Simulation summary

Formula, Symmetry, Method, Electronic permittivity by r2SCAN
Ba₅In₄Te₄S₇, "Imm2, orthorhombic", r²SCAN, 5.90
Sr(OH)F, Cm, r²SCAN, 2.55
Na₂H₂S₃O₁₀F₂, "C2, monoclinic", r²SCAN, 1.93
defect chalcopyrite ZnGa2S4, I-4, r²SCAN, 5.50
NaAg₂AlF₆, "R-3, rhombohedral", r²SCAN, 2.46
Sr₂IrH₅, "P4/nmm, tetragonal", r²SCAN, 5.87
Ba₂YAsO₆, "Fm-3m, cubic", r²SCAN, 4.14
Ba₂TaO₃N, "Cmme, orthorhombic", r²SCAN, 5.31
Ba3Bi2TeO9, C2, r²SCAN, 5.02
Ca₂CuZn₂P₃, "P6₃/mmc, hexagonal", r²SCAN, 10.30
LiBaSF, P4/nmm, r²SCAN, 3.59
Na₂Pb₂S₃, "I2₁3, cubic", r²SCAN, 8.53
cesium tetrachloroaluminate, "I-4, tetragonal", r²SCAN, 2.58
Cd₂TeSe, "R3m, rhombohedral", r²SCAN, 7.22
lead sulfate, "I-42m, tetragonal", r²SCAN, 3.33
InAlSnCl₆, "Pna2₁, orthorhombic", r²SCAN, 3.38